{"formula": "amorphous ternary oxide containing indium and zinc in a mole ratio of 5 to 1", "case": "In atom (neighbours O at 2.01, 2.07, 2.08 and 2.13 Å; nearest metal In at 3.42 Å; 2.41 Å from the defect) at an O vacancy (charge +2; the missing O was bonded to 4 In; nearest metals In at 2.4 Å, In at 2.4 Å, In at 2.6 Å, In at 2.7 Å and In at 3.6 Å)", "xc": "r2SCAN ΔSCF", "remark": "not checked against measurements; a learned potential made the glass; without the cell's charged background, about 0.2 eV higher per unit of positive charge", "ΔBE(In 3d) relative to the In mean in the defect-free film [eV]": 0.42}
{"formula": "amorphous phase of In-Ga-Zn-O with 4:1:1 cation stoichiometry", "case": "In atom (neighbours O at 2.18, 2.19, 2.30, 2.37 and 2.45 Å; H at 1.72 Å; nearest metal Ga at 3.10 Å; 1.72 Å from the defect) at an O vacancy with one H 3.2 Å away (charge -1; as H on metal; the missing O was bonded to 2 In, 1 Ga and 1 Zn; the metals nearest to the vacant site are Ga at 1.5 Å, In at 1.9 Å, In at 2.1 Å, Ga at 3.7 Å and In at 3.8 Å)", "xc": "LAK ΔSCF on r2SCAN geometries", "remark": "not checked against measurements; a learned potential made the glass; it may ionize in a larger cell; metals trap two of the electrons, and in HSE06 such forms are almost never as stable as charge +1; includes a lasting rearrangement of the glass; without the cell's charged background, about 0.2 eV higher per unit of positive charge", "ΔBE(In 3d) relative to the In mean in the defect-free film [eV]": 0.04}
{"formula": "amorphous ternary oxide containing indium and gallium in a mole ratio of 1 to 1", "case": "In atom (with a share of the trapped electrons; neighbours O at 2.24, 2.25, 2.29, 2.31 and 2.61 Å; nearest metal Ga at 3.15 Å; 1.74 Å from the defect) at an O vacancy (charge 0; the missing O was bonded to 3 In and 1 Ga; nearest metals In at 1.7 Å, In at 2.0 Å, In at 2.4 Å, Ga at 2.4 Å and Ga at 3.4 Å)", "xc": "HSE06 ΔSCF on r2SCAN geometries", "remark": "not checked against measurements; a learned potential made the glass", "ΔBE(In 3d) relative to the In mean in the defect-free film [eV]": -0.72}